AlMe2Cl adsorbed on amorphous SiO2 with 4.1 F per nm², coverage 0.69 per nm², intact | r²SCAN+rVV10 (remark: one small patch, and a learned potential made the glass; the surface is metastable, as it has a lower form; at best metastable, as a reacted form is lower in r2SCAN+rVV10) | surface preparation energy (distortion to the adsorption geometry) 0.09 eV | adsorbate preparation energy 0.11 eV | interaction term of the adsorption energy, with adsorbate and surface in their deformed geometries -0.91 eV | nonlocal dispersion component of E_ads -0.35 eV
wurtzite aluminium nitride (P6_3mc), nitrogen-site carbon (C_N), defect charge -1, concentration 1e20 cm⁻³, carrier-phonon scattering not included | PBEsol (partly with r²SCAN force constants) + T-matrix and Boltzmann transport (remark: the same calculation in r2SCAN missed its lab check on dopants that give free carriers; the defect's scattering is probably a little low; the change in the bonds probably reaches beyond the atoms calculated) | 300 K lattice thermal conductivity k_⊥c 280 W m⁻¹ K⁻¹ | κ_L ∥ c at 300 K 252 W m⁻¹ K⁻¹
H/GaN(0001), with the reaction site excluded from the H coverage, reaction H2(g) + CH3* → H* + CH4(g) (exchange with a surface group; the molecule's H atom bonds to the surface group's C atom, and the rest of the molecule stays on the surface) at a surface Ga atom, 75% H coverage of the top-layer atoms, H bonded to a neighbouring Ga, lateral cell area 1.05 nm² | rev-vdW-DF2//r²SCAN+rVV10 (remark: not checked against measurements) | energy of adsorption before reaction, with negative values for bound states -0.17 eV | energy of the separated products relative to the separated reactants -0.14 eV | E(adsorbed products) − E(separated reactants), before desorption -0.40 eV | desorption energy of the volatile product 0.25 eV
amorphous In-Ga-Zn oxide (In:Ga:Zn = 2:2:1), Ga atom (with a share of the trapped electrons; neighbours O at 1.92, 1.95 and 2.05 Å; nearest metal In at 2.72 Å; 3.22 Å from the defect) at interstitial H (charge -1; as a hydroxyl; nearest metals Zn at 2.6 Å, In at 2.7 Å, In at 2.8 Å, In at 3.0 Å and Ga at 3.2 Å) | LAK ΔSCF on r²SCAN geometries (remark: not checked against measurements; a learned potential made the glass; metals trap two of the electrons, and in HSE06 such forms are almost never as stable as charge +1; includes a lasting rearrangement of the glass; without the cell's charged background, about 0.2 eV higher per unit of positive charge) | Ga 2p BE shift vs. mean Ga BE of the defect-free film -0.59 eV
AlHMe2 adsorbed on Ru(0001), with a full layer of H in fcc hollows, adsorbed as the whole molecule, 0.99 per square nanometre | rev-vdW-DF2 (remark: a bond of the surface opens) | shortest bond from adsorbate H to surface Ru 1.69 Å
bare Cu(110), reaction BuSH → SBu* + H* (by S-H scission; BuSH = butanethiol), 1.08 nm² cell | optB88-vdW//r²SCAN+rVV10 (remark: not checked against measurements) | energy of the adsorbed products relative to the separated reactants, with surface annealing -1.79 eV
indium gallium zinc oxide (InGaZnO4) (P2/m), zinc antisite on the gallium site paired with oxygen-site nitrogen (Zn_Ga–N_O), Ga and Zn ordered in rows, charge +1, spin 1/2, on the O site with 2 Ga and 2 Zn at a mean 1.99 Å, about Cs symmetry, nucleus: Ga with 3 O at 1.84 Å and 1 N at 1.88 Å, 1.88 Å from the atom with the most spin | PBEsol on HSE06 geometries (remark: this charge is never the stable one; the isotropic part lacks core polarization) | gallium-69 contact hyperfine constant -64.8 MHz | b(⁶⁹Ga) (axial hf term, A∥ = a + 2b) 2.17 MHz
single Mo adatom at a close-packed step on Mo(110) with Si in every other edge site | transition-state theory on RPBE with r²SCAN+rVV10's prefactor (remark: the same calculation in r2SCAN+rVV10 missed its lab check on barriers; the adatom is metastable, as it's lower once it enters or rearranges the surface; the added element's arrangement is assumed) | step-down hop rate per path at 25 °C 2.7e-14 s⁻¹ | step-down hop rate per path at 100 °C 4.9e-09 s⁻¹ | step-down hop rate per path at 250 °C 0.0049 s⁻¹ | step-down hop rate per path at 400 °C 10 s⁻¹
adsorbed SiCl2 on Ni/Si-terminated NiSi(111) | rev-vdW-DF2 (remark: this method missed its lab check on binding energies) | Gibbs adsorption energy within the harmonic approximation at 200 °C and 10 Pa -1.08 eV | Gibbs adsorption energy within the harmonic approximation at 300 °C and 10 Pa -0.82 eV | Gibbs adsorption energy within the harmonic approximation at 400 °C and 10 Pa -0.56 eV
the aqueous equilibrium [Ni(H2O)6]²⁺ + I⁻ ⇌ [NiI(H2O)5]⁺ + H2O | ωB97M-V/SMD//B3LYP-D4 with no outer waters (remark: this method missed its lab check; the method's mean absolute error on like measurements is 8.1 log units) | log10 of the association constant at 25 °C 3.8 | standard reaction Gibbs energy at 25 °C -21.6 kJ/mol
IrSi(011) slab with one Ag atom substituted at the Ir site 3.5 Å below its Si-terminated surface, lattice parameters b < a < c | rev-vdW-DF2 | vertical position of Ag above the clean surface's outermost atoms -3.37 Å | off-center displacement of Ag 0.18 Å | Ag–Si NN distance 2.52 Å | Ag–Ir NN distance 2.78 Å | Bader net atomic charge Q(Ag) -0.16 e | maximum host-atom displacement Δr_max 0.30 Å
gaseous Rh(C5Me5)⁻, anion of: (pentamethylcyclopentadienyl)rhodium | ωB97M-V//ωB97X-D3(BJ) | lowest-energy spin multiplicity 4
[VF(H2O)5]⁺(aq), octahedral coordination, spin quartet | ωB97M-V/SMD//B3LYP-D4 with no outer waters | bond order between vanadium and fluorine from Wiberg analysis 0.37 | lowest V–O(H2O) WBI 0.21 | V–H₂O Wiberg bond order (highest value) 0.23
otherwise H-covered 4H-SiC(000-1) with bilayer steps, reaction F* + H* → HF(g) (recombinative desorption) at an atom of a step's edge and a top atom bonded to it (Si-F and C-H), 2.62 nm² cell | transition-state theory on HSE06-D3(BJ)//r²SCAN+rVV10 (remark: r2SCAN+rVV10 missed its lab check on barriers; the products lie above the transition state; the saddle may be that of another motion) | common logarithm of the reaction rate constant over the barrier (s⁻¹) at T = 1100 °C -0.3 | common logarithm of the reaction rate constant over the barrier (s⁻¹) at T = 1350 °C 2.0 | common logarithm of the reaction rate constant over the barrier (s⁻¹) at T = 1600 °C 3.7
clean Co(0001) surface, reaction MoO2Br2 → MoO2Br* + Br*, 0.84 nm² supercell | RPBE//r²SCAN+rVV10 (remark: not checked against measurements) | energy of the adsorbed products relative to the separated reactants, with surface annealing -1.09 eV
pristine TiN (100) facet, Ta atom (bonded to 5 N, and to N of the surface) of intact adsorbed Ta(NMe2)5, coverage = 0.86/nm2 | r²SCAN ΔSCF on r²SCAN+rVV10 geometries (remark: not checked against measurements; less sure for a transition metal in a compound) | core-level Ta 4f7/2 binding-energy shift (relative to Ta bonded to 5 N in gaseous Ta(NMe2)5, after adding the adsorbate-free surface's work function) -2.23 eV | initial-state part of the Ta 4f7/2 shift (relative to Ta bonded to 5 N in gaseous Ta(NMe2)5, after adding the adsorbate-free surface's work function) 0.67 eV | final-state (screening) part of the Ta 4f7/2 shift (relative to Ta bonded to 5 N in gaseous Ta(NMe2)5, after adding the adsorbate-free surface's work function) -2.90 eV